- adsorbate-free Al(111) surface, ordered monolayer of the amine C12H27N (R-NH2 → RNH2*, R = dodecyl), molecular coverage 3.63 nm⁻², 1 per periodic cell: rev-vdW-DF2 (remark: this kind of calculation missed its lab check; such tilts were far too large) off-normal tilt of the molecular chains 49 deg
- HfSiO4 in I41/amd, Fe on Hf's site, charge -2, spin 2, about D2d symmetry, nucleus: Fe with 8 O at 2.16 to 2.39 Å, part of the defect and with the most spin: HSE06 (remark: transition-metal guests' couplings missed their lab check; the orbital term is left out, and may be large) isotropic component of the ⁵⁷Fe A tensor -23.0 MHz, iron-57 axial hyperfine constant (A∥ − A_iso)/2 5.81 MHz
- V_O in amorphous In-Ga-Zn-O (In:Ga:Zn = 1:1:4 at. ratio), 156-atom model no. 4: HSE06 (remark: a learned potential made the glass; not checked against measurements; corrected for the glass's own relaxation) long-range migration barrier from the lowest-energy site, charge state +2 1.46 eV
- CoSi2 in Fm-3m, O bound to the Co vacancy, oxygen absorbed from gaseous O2 at a site bordered by 2 Si, counting the cost of creating the vacancy by moving one Co to its elemental phase: RPBE on rescaled r2SCAN geometries (remark: not checked against measurements) solution energy E_sol excluding zero-point energy 0.34 eV, solution energy including r2SCAN zero-point energy 0.37 eV
- GaMe3 adsorbed on β-Si3N4(0001) with 6.0 Cl and 6.0 NH per nm², adsorbed without dissociation, 0.67/nm²: HSE06-D3//r2SCAN+rVV10 (remark: not checked against measurements; at best metastable, as a reacted form is lower in r2SCAN+rVV10) adsorption energy (negative if bound) -0.43 eV
- ordered Hf0.5Zr0.5O2 in Pc, Sc_Hf–V_O pair, on the O sublattice with 2 Hf and 1 Zr neighbours, average bond length 2.11 Å, total magnetization 1 μB for q = +2 and 0 μB for q = +1: HSE06 (remark: the host also self-traps holes; such energies were too low in their lab check) E_opt (vertical), hole photoionization to the valence band from charge +2 1.77 eV
- a C vacancy near the interface of nitrided SiO2 on the polar faces of 4H-SiC, 1.3 Å into the 4H-SiC from interface 1, the Si face, (0001), of 4H-SiC against nitrided SiO2, at a site bonded to 4 Si: r2SCAN (remark: one site in one model; the defect moves or rebonds away from this site; the same calculation in HSE06 missed its lab check) disproportionation energy U_eff for 2 D^q → D^(q+1) + D^(q−1), q = +1 0.40 eV, disproportionation energy U_eff for 2 D^q → D^(q+1) + D^(q−1), q = 0 0.81 eV
- ligand redistribution TaH(CH3O)4(g) + BH3(g) → TaH2(CH3O)3(g) + BH2OCH3(g): ωB97X-D3(BJ) distance between the newly bonded Ta and H atoms in the first product 1.79 Å, Ta–H Mayer bond order in the first product (new bond) 0.98, Hirshfeld atomic charge of tantalum in product 1 0.70 e, length of the newly formed B–O bond in the second product 1.34 Å, BO_Mayer(B–O) of the new bond in product 2 1.38, Hirshfeld (stockholder) charge on the second product's B atom 0.19 e
- PtF2 on the (111) surface of platinum: rev-vdW-DF2 minimum Pt-Pt bond length between adsorbate and surface 2.61 Å, d(F_ads–Pt_surf), shortest 2.27 Å, longest Pt-F bond length in the adsorbate 1.98 Å
- substitutional nitrogen impurity (N_O) in amorphous InGaZnO4 prepared by melt quenching at 270 K/ps, oxygen position formerly bound to two gallium atoms at 1.87 and 1.92 Å, indium at 2.18 Å and zinc at 2.22 Å: HSE06 (remark: a learned potential made the glass; not checked against measurements, and a related check on crystals missed; the RPA puts such levels lower in energy; one site in one model; may include the glass's own relaxation; includes a lasting rearrangement of the glass) (1+/1-) thermodynamic transition level below the conduction band edge 0.75 eV
- a Si dangling bond (backed by two Si and one O) near the interface of HfO2/SiO2 on Si(001) (model 2), 0.5 Å into the Si from interface 1, the upper (001) face of Si against SiO2, total charge 0, reaction: Si• + NH3 → Si-NH2 + H: RPBE (remark: one path at one site in one model; the bonds that change differ from those named; the released atom ends up bonded, not free; not checked against measurements) transition-state energy relative to the isolated neutral dangling bond and gas-phase NH3 0.24 eV, EFS − E(DB⁰) − E(NH3, gas) -0.94 eV
- ZrC in Fm-3m, point defect Mg_i: optB86b-vdW on r2SCAN geometries (remark: not checked against measurements) solution energy of Mg relative to bulk Mg 6.85 eV
- non-crystalline In–Ga–Zn oxide with [In]:[Ga]:[Zn] = 1:3:6, Ga atom (neighbours O at 1.83, 1.85, 1.88 and 2.00 Å; nearest metal Zn at 3.10 Å; 2.0 Å from the defect) at an O vacancy (charge +2; the missing O was bonded to 1 Ga and 3 Zn; nearest metals Ga at 2.0 Å, Zn at 2.1 Å, Zn at 2.7 Å, Zn at 2.8 Å and Ga at 3.4 Å): LAK on r2SCAN geometries (remark: such values missed their lab check; a learned potential made the glass) nuclear quadrupole coupling constant C_Q of ⁷¹Ga 20.5 MHz, quadrupole asymmetry parameter η 0.41
- Si3H8 adsorbed on Si-terminated NbSi2(10-12) precovered with 16.3 F per nm², simulation cell of 1.53 nm² in the surface plane: r2SCAN+rVV10//rev-vdW-DF2 (remark: the same calculation in rev-vdW-DF2 missed its lab check on clean surfaces; the surface itself rearranges; the layer rearranges into a lower form than its reference; it may split as it lands; an adsorbed state may be short-lived; the layer has a lower arrangement that the search missed; may include a further rebuilding of the surface; it binds differently on the clean surface) change in E_ads with respect to the pristine surface (positive = less strongly bound) 1.26 eV
- an extra Ga atom in amorphous WSi2, relaxed from the largest voids, mean over sites: r2SCAN (remark: a learned potential made the glass) Bader charge of Ga at its equilibrium site 0.20 e, Bader atomic volume of Ga in the relaxed resting position 13.9 Å3, μ(Ga) at the equilibrium site 0 Bohr magnetons, nearest-neighbor distance of Ga in the relaxed structure 2.50 Å
- zinc blende InP, O_P–V_In pair, charge -2, C3v symmetry, local vibrational mode: the highest of 2, 2-fold degenerate: HSE06 at r2SCAN's lattice (remark: the cell may be too small) harmonic mode frequency ω (64-site supercell, Brillouin zone sampled at one point) 423 cm^-1